* trigonal Sc2Br3Cl3 [P31m, No. 157]: r²SCAN+D4 enthalpy of formation -2.23 eV atom⁻¹
* orthorhombic ThIn [Pnma, No. 62]: r2SCAN enthalpy of formation -0.39 eV atom⁻¹
* tetragonal Li2CN2 [I4/mmm, No. 139]: HSE06 enthalpy of formation -0.69 eV atom⁻¹
* trigonal CsKPdC2 [P3m1, No. 156]: r2SCAN enthalpy of formation -0.03 eV atom⁻¹
* Rb2KTlCl4 [R3m]: r²SCAN+rVV10 enthalpy of formation -2.00 eV atom⁻¹
* rhombohedral MgAl2Se4 [R-3m, No. 166]: r²SCAN+rVV10 enthalpy of formation -1.13 eV atom⁻¹
* monoclinic Zn3PICl2 [Pm, No. 6]: r²SCAN+rVV10 enthalpy of formation -0.84 eV atom⁻¹
* monoclinic Y2TiSiO7 [Pm, No. 6]: r2SCAN enthalpy of formation -3.51 eV atom⁻¹
* trigonal Ca3CCl [P3m1, No. 156]: r2SCAN enthalpy of formation -0.63 eV atom⁻¹
* Rb2MgSiO4 [I-4]: r2SCAN enthalpy of formation -2.64 eV atom⁻¹
* chalcopyrite CuAlS2 [I-42d]: r2SCAN enthalpy of formation -0.97 eV atom⁻¹
* Cs2LuCuBr6 [Fm-3m]: r2SCAN enthalpy of formation -1.74 eV atom⁻¹
* B2 InBi: r²SCAN+rVV10 enthalpy of formation 0.09 eV atom⁻¹
* Mg2Pt2Sn [P3m1]: r2SCAN enthalpy of formation -0.78 eV atom⁻¹
* monoclinic RbHgCrO4 [C2/m, No. 12]: r²SCAN+rVV10 enthalpy of formation -1.71 eV atom⁻¹
* SrNi2 [P4/nmm]: PBE enthalpy of formation 0.10 eV atom⁻¹
* Ti3ZnAl [I4mm]: r2SCAN enthalpy of formation -0.29 eV atom⁻¹
* tetragonal CuAlTe2 [P-4m2, No. 115]: HSE06 enthalpy of formation -0.50 eV atom⁻¹
* orthorhombic Na3In2As3 [Pmmn, No. 59]: r2SCAN enthalpy of formation -0.51 eV atom⁻¹
* Li6Zr4S11 [C2/m]: r2SCAN enthalpy of formation -1.72 eV atom⁻¹
* orthorhombic Y3GaO6 [Cmc21, No. 36]: r2SCAN enthalpy of formation -3.45 eV atom⁻¹
* CrB-type LuGa: r2SCAN enthalpy of formation -0.69 eV atom⁻¹
* tetragonal Pt3Be4 [I4/mmm, No. 139]: r²SCAN+rVV10 enthalpy of formation -0.68 eV atom⁻¹
* Si10O19 [P1]: r2SCAN enthalpy of formation -2.93 eV atom⁻¹